1. GaAgSr2 in Amm2: r2SCAN+D3(BJ) formation energy -0.3 eV atom⁻¹
2. Mg3CuNi2 in P-3m1: RPA@r2SCAN formation energy -0.1 eV atom⁻¹
3. MgBa4Te5 in R-3m: rev-vdW-DF2 (remark: doubtful: it includes the strain energy of another functional's geometry) formation energy -1.6 eV atom⁻¹
4. Au2RuOs3Sc6 in I4mm: r2SCAN+SOC formation energy -0.7 eV atom⁻¹
5. SnInAgS4 in I-4: DFT (LDA) formation energy -0.5 eV atom⁻¹
6. Ga4B2PSb5 in P3m1: DFT (LDA) formation energy 0.1 eV atom⁻¹
7. GaIn2PdIr2 in I4mm: DFT (r2SCAN) formation energy -0.3 eV atom⁻¹
8. Pd5Fe in P-62m: DFT (r2SCAN) (remark: doubtful: two programs disagree under PBEsol) formation energy -0.1 eV atom⁻¹
9. Hf2W3CN4 in P3m1: hybrid DFT (HSE06) (remark: doubtful: it includes the strain energy of another functional's geometry) formation energy -0.7 eV atom⁻¹
10. MnNi4Ge3 in Im-3m: DFT (PBEsol) (remark: not the ground state) formation energy -0.2 eV atom⁻¹
11. Ti4Zr4SiGe3 in I4mm: TM (remark: doubtful: it includes the strain energy of another functional's geometry) formation energy -0.9 eV atom⁻¹
12. Sr3SeTe2 in Immm: DFT (PBEsol) formation energy -1.8 eV atom⁻¹
13. ordered AgCl0.75Br0.25 in Pm-3m: r2SCAN+D3(BJ)-ATM formation energy -0.6 eV atom⁻¹
14. WNbGe in P-62m: PET-OMAD-S (machine-learned potential) formation energy -0.3 eV atom⁻¹
15. HgBa2O2Cl2 in C2/m: DFT (PBEsol) formation energy -2.1 eV atom⁻¹
16. Al6Ge5 in R-3c: MACE-MPA-0 (machine-learned potential) formation energy 0.1 eV atom⁻¹